First-principles data

At the PBEsol level, orthorhombic Co2FeMn in Imm2, No. 44 (-1.2% isotropic strain within the (001) plane) shows a first-shell Fe bond distance (max.) of 2.833 Å and a strain perpendicular to the (001) plane of 0.610 %.

At the LDA level, marcasite FeS2 in Pnnm, No. 58 (+0.8% [001] uniaxial strain) shows a first-shell Fe bond distance (max.) of 2.204 Å and an average lateral strain of -0.187 %.

According to PBE, orthorhombic Sn2FeMn5 in Amm2, No. 38 has a first-shell Fe bond distance (max.) of 2.998 Å.

At the PBE level, monoclinic NiFe3B4 in Pm, No. 6 (+2.4% isotropic strain within the (010) plane) shows a first-shell Fe bond distance (max.) of 2.228 Å and a strain perpendicular to the (010) plane of -2.093 %.

According to PBEsol, FeNiB in Fmmm (-1.5% uniaxial strain along [001]) has a first-shell Fe bond distance (max.) of 2.664 Å and an average lateral strain of 0.513 %.

At the PBE level, orthorhombic NiCoFe in Imm2, No. 44 shows a first-shell Fe bond distance (max.) of 2.523 Å.

According to PBE, orthorhombic FeNa2O4 in Cmcm, No. 63 has a first-shell Fe bond distance (max.) of 1.666 Å.

According to PBEsol, Fe2CoPd in Cmmm (+1% biaxial strain in the (010) plane) has a first-shell Fe bond distance (max.) of 2.791 Å and a strain perpendicular to the (010) plane of -1.688 %.

According to PBEsol, orthorhombic NiPt2Fe in Cmmm, No. 65 (-1% isotropic strain within the (001) plane) has a first-shell Fe bond distance (max.) of 2.721 Å and a strain perpendicular to the (001) plane of 0.905 %.

At the r²SCAN level, FeZn13 in C2/m (+0.5% biaxial strain in the (001) plane) shows a first-shell Fe bond distance (max.) of 2.563 Å.

According to rev-vdW-DF2, orthorhombic FeSe in Cmme, No. 67 has a first-shell Fe bond distance (max.) of 2.590 Å.

According to PBEsol, orthorhombic FeTeSe in Pmn21, No. 31 (+1.5% [010] uniaxial strain) has a first-shell Fe bond distance (max.) of 2.485 Å and an average lateral strain of -0.352 %.

At the PBEsol level, orthorhombic Ni2FeMoP2 in Amm2, No. 38 (+1% isotropic strain within the (001) plane) shows a first-shell Fe bond distance (max.) of 2.730 Å and a strain perpendicular to the (001) plane of -0.940 %.